Calculated properties

Within transition-state theory on r²SCAN+rVV10 (no better than guessing on published processes), the initial uptake of bis(ethylcyclopentadienyl)ruthenium after the inhibitor bis(dimethylamino)dimethylsilane (100 Pa; a full layer wherever it stays) on bare Ru(0001) versus hydroxylated monoclinic ZrO2(-111), with 4.5 bridging OH per nm² (precursor at 10 Pa) (remark: this method missed its lab check on sticking probabilities; first steps on ideal surfaces, not a film's selectivity; this approach missed its lab check on selectivity; uptake on Ru(0001) is rough; uptake on ZrO2 may be too low) is found to have a log10 of the uptake rate on Ru(0001) over that on ZrO2 (150 °C) of 62.5 and a log10 of the uptake rate on Ru(0001) over that on ZrO2 (250 °C) of 50.6.